- Si(111), with one H on each top Si atom, etch step (*Si)3Si• + CF3I(g) → (*Si)3SiI + CF3(g) (the dangling bond taking I from CF3I), 1.15 nm² cell: transition-state theory on HSE06-D3(BJ)//r²SCAN+rVV10 with a ωB97M-V cluster correction (remark: r2SCAN+rVV10 missed its lab check on barriers; a barrierless path may exist; semilocal DFT tends to lower or remove radicals' barriers) log10 reaction rate (s⁻¹ per free site, from gas, 1 Torr, 25 °C) -2.5, log10 reaction rate (s⁻¹ per free site, from gas, 1 Torr, 250 °C) -0.7, log10 reaction rate (s⁻¹ per free site, from gas, 1 Torr, 600 °C) 0.5, log10 of the elementary-step rate constant in s⁻¹ from the adsorbed state at T = 25 °C 3.6, log10 of the elementary-step rate constant in s⁻¹ from the adsorbed state at T = 250 °C 7.5, log10 of the elementary-step rate constant in s⁻¹ from the adsorbed state at T = 600 °C 9.6
- amorphous SiO2 with an areal fluorine density of 4.1 atoms/nm², etch step (*O)SiF3 + ClF3(g) → *OClF2 + SiF4(g) (ClF3 breaking the last Si-O back bond; once the site has reacted with 1 HF), at the Si that starts bonded to F at 1.56, F at 1.57, F at 1.57 and O at 1.61 Å, whose 1.61 Å bond breaks, 1.45 nm² cell: transition-state theory on HSE06-D3(BJ)//r²SCAN+rVV10 with a ωB97M-V cluster correction (remark: r2SCAN+rVV10 missed its lab check on barriers; a lower path may exist; one patch of a glass that a learned potential made; one site of one small amorphous model; the surface is metastable, as it has a lower form) log10 reaction rate (s⁻¹ per free site, from gas, 1 Torr, 25 °C) -8.1, log10 reaction rate (s⁻¹ per free site, from gas, 1 Torr, 250 °C) -4.7, log10 reaction rate (s⁻¹ per free site, from gas, 1 Torr, 600 °C) -2.6, log10 of the elementary-step rate constant in s⁻¹ from the adsorbed state at T = 25 °C 0.6, log10 of the elementary-step rate constant in s⁻¹ from the adsorbed state at T = 250 °C 4.9